Formula, Space group, System, Theory, Remark, Result
diamond cubic elemental silicon, "Fd3̄m, #227", "nearest-neighbor Feᵢ–Zn(Si) pair, charge -1, spin 3/2, about C3v symmetry, nucleus: Si with 4 Si at 2.34 to 2.39 Å and 1 Fe at 2.46 Å, 2.46 Å from the atom with the most spin, mean of 3 alike", HSE06, -, net spin on the atom (in its Voronoi cell) 0.026 electrons; net s spin on the atom (in its PAW sphere) 0.001 electrons; net p spin on the atom (in its PAW sphere) 0.015 electrons; net d spin on the atom (in its PAW sphere) -0.003 electrons
3C-carborundum, -, "F(C), 3C polytype, charge +2, spin 1/2, about C3v symmetry, nucleus: Si with 1 F at 1.82 Å and 3 C at 1.83 Å, 3.54 Å from the atom with the most spin", r2SCAN on HSE06 geometries, probably depends on the cell's size, net spin on the atom (in its Voronoi cell) 0.035 electrons